DFT results

formula; system; method; remark; result
As substituting for Si at the Σ9 (221)[1-10] symmetric tilt grain boundary in fluorite CoSi2; solute at the most compressed Si site of the GB, 1 atom per 1.27 nm²; DFT-r2SCAN; not checked against measurements; segregation energy E_seg (zero: solute substituting in bulk CoSi2, negative: bound) 0.06 eV
S substituting for Co at the coincidence interface of Si-terminated CoSi2(111) with Ti(0001); solute coverage 1 atom per 0.86 nm², 7:12 coincidence cell, 10.9° rotation, Ti strained -2.2% and -2.2%; DFT-PBEsol; "not checked against measurements; an idealized interface, with no sites tried inside the Ti; the partner has distorted; a lower, rearranged form isn't counted; the interface was relaxed in a higher electronic state"; min E_seg vs. substitutional solute in bulk CoSi2 (E_seg < 0: segregation favored) -0.22 eV
Cl substituting for Co at the coincidence interface of Si-terminated CoSi2(111) with Ta-terminated WC-type TaN(0001); solute coverage 1 atom per 0.86 nm², 7:12 coincidence cell, 10.9° rotation, TaN strained -2.2% and -2.2%; DFT-PBEsol; "not checked against measurements; an idealized interface, with no sites tried inside the TaN; the solute relaxes over 1 Å off that site"; min E_seg vs. substitutional solute in bulk CoSi2 (E_seg < 0: segregation favored) -0.59 eV
Si-site Cl at the coincidence heterointerface of CoSi2(111) (Si termination) with Si3N4(0001) (β phase); solute coverage 1 atom per 0.49 nm², 4:1 coincidence cell, 0° rotation, Si3N4 strained -1.2% and -1.2%; RPBE; "not checked against measurements; an idealized interface, with no sites tried inside the Si3N4"; min E_seg vs. substitutional solute in bulk CoSi2 (E_seg < 0: segregation favored) -0.47 eV
Cl on an interfacial Si site (coincidence interface, Si-terminated CoSi2(111) / Ru(0001)); solute coverage 1 atom per 0.86 nm², 7:13 coincidence cell, 5.2° rotation, Ru strained 2% and 2%; RPBE; "not checked against measurements; an idealized interface, with no sites tried inside the Ru"; min E_seg vs. substitutional solute in bulk CoSi2 (E_seg < 0: segregation favored) -0.29 eV
Si-site Co at the coincidence heterointerface of CoSi2(111) and cubic (3C) SiC(111) with both surfaces terminated by Si; antisite areal density 1/1.10 nm⁻², 9:13 coincidence-site supercell, twisted by 13.9°, with 1.5% and 1.5% strain on SiC; DFT-PBEsol; "not checked against measurements; an idealized interface, with no sites tried inside the SiC"; min E_seg vs. substitutional solute in bulk CoSi2 (E_seg < 0: segregation favored) -0.18 eV
S substituting for Si at the coincidence interface of Si-terminated CoSi2(111) with N-terminated wurtzite AlN(000-1); solute coverage 1 atom per 1.10 nm², 9:13 coincidence cell, 13.9° rotation, AlN strained 0.7% and 0.7%; DFT-r2SCAN; "not checked against measurements; an idealized interface, with no sites tried inside the AlN"; min E_seg vs. substitutional solute in bulk CoSi2 (E_seg < 0: segregation favored) -0.75 eV
Cl substituting for Si at the coincidence interface of Si-terminated CoSi2(111) with two sheets of graphene; 1 solute per 1.10 nm², 3:7 surface-cell coincidence, twist 10.9°, graphene strain 0.1% and 0.1%; r2SCAN+rVV10; "not checked against measurements; an idealized interface, with no sites tried inside the graphene"; min E_seg vs. substitutional solute in bulk CoSi2 (E_seg < 0: segregation favored) -3.43 eV